Calculated properties

Cd2RuF8 [#12], 99Ru Mössbauer effect by r²SCAN → Ru isomer shift relative to Ru metal -0.34 mm/s, e²qQ for Ru 1.86 mm/s, main component V_zz of the EFG tensor at Ru 24.1 ×10²¹ V/m², EFG asymmetry parameter η at the Ru site 0.31
Ta3WRu2 [#123], 99Ru Mössbauer effect by r²SCAN → Ru isomer shift relative to Ru metal -0.05 mm/s, e²qQ for Ru -0.39 mm/s, main component V_zz of the EFG tensor at Ru -5.07 ×10²¹ V/m², EFG asymmetry parameter η at the Ru site 0.00
LaYRu [#14], 99Ru Mössbauer effect by r²SCAN → Ru isomer shift relative to Ru metal 0.27 mm/s, e²qQ for Ru -0.29 mm/s, main component V_zz of the EFG tensor at Ru -3.74 ×10²¹ V/m², EFG asymmetry parameter η at the Ru site 0.67
HfNiRuZn [Pmmm], 99Ru Mössbauer spectrum by r²SCAN → Ru isomer shift relative to Ru metal -0.27 mm/s, e²qQ for Ru -0.73 mm/s, main component V_zz of the EFG tensor at Ru -9.47 ×10²¹ V/m², EFG asymmetry parameter η at the Ru site 0.40
NiRuS4 [#14], 99Ru Mössbauer effect by r²SCAN → Ru isomer shift relative to Ru metal -0.47 mm/s
FeGaRuO6 [#163], 99Ru Mössbauer effect by r²SCAN → Ru isomer shift relative to Ru metal 0.26 mm/s, e²qQ for Ru 0.56 mm/s, main component V_zz of the EFG tensor at Ru 7.20 ×10²¹ V/m², EFG asymmetry parameter η at the Ru site 0.00
TiTaWRu [#99], 99Ru Mössbauer effect by r²SCAN → Ru isomer shift relative to Ru metal -0.02 mm/s, e²qQ for Ru -0.39 mm/s, main component V_zz of the EFG tensor at Ru -5.06 ×10²¹ V/m², EFG asymmetry parameter η at the Ru site 0.00
LaRuBN [#129], 99Ru Mössbauer effect by r²SCAN → Ru isomer shift relative to Ru metal -0.03 mm/s, e²qQ for Ru 0.71 mm/s, main component V_zz of the EFG tensor at Ru 9.14 ×10²¹ V/m², EFG asymmetry parameter η at the Ru site 0.00
LiRuIn2 [Fm-3m], 99Ru Mössbauer spectrum by r²SCAN → Ru isomer shift relative to Ru metal -0.53 mm/s, e²qQ for Ru 0.00 mm/s
Mg2FeRuAs2 [#12], 99Ru Mössbauer effect by r²SCAN → Ru isomer shift relative to Ru metal -0.63 mm/s, e²qQ for Ru -0.26 mm/s, main component V_zz of the EFG tensor at Ru -3.37 ×10²¹ V/m², EFG asymmetry parameter η at the Ru site 0.69
Sc4RuCu2Zn [R-3m], 99Ru Mössbauer spectrum by r²SCAN → Ru isomer shift relative to Ru metal 0.15 mm/s, e²qQ for Ru 0.12 mm/s, main component V_zz of the EFG tensor at Ru 1.59 ×10²¹ V/m², EFG asymmetry parameter η at the Ru site 0.00
VRuGe [#164], 99Ru Mössbauer effect by r²SCAN → Ru isomer shift relative to Ru metal -0.40 mm/s, e²qQ for Ru 0.16 mm/s, main component V_zz of the EFG tensor at Ru 2.02 ×10²¹ V/m², EFG asymmetry parameter η at the Ru site 0.00